DFT results

Formula; Symmetry; Theory; Remark; Electronic thermal conductivity by Wiedemann Franz at 300 K [W/(m K)]; Bulk over shear modulus; Longitudinal sound speed [km/s]; Transverse sound speed [km/s]; Mean sound speed [km/s]; Debye temperature [K]; Minimum lattice thermal conductivity [W/(m K)]
Y2NiP; Amm2; r²SCAN; metallic, and in good metals electrons carry most of the heat; 12; 1.70; 5.53; 3.18; 3.53; 385; 0.89